Calculated properties

We ran rev-vdW-DF2 on the reaction RuH2(PF3)4* → RuH(PF3)4* + H* on Al-terminated RuAl(100) precovered with 14.9 Al per nm² (1.61 nm² cell) (remark: the layer is metastable) and found that its TS Ru···H distance (bond cleavage) is 1.97 Å, its magnitude of the imaginary frequency at the transition state in the rigid-slab approximation is 171 cm⁻¹, its net adsorbate charge at the transition state from Bader analysis is -0.82 e and its zero-point vibrational energy correction to the forward reaction barrier is -0.13 eV.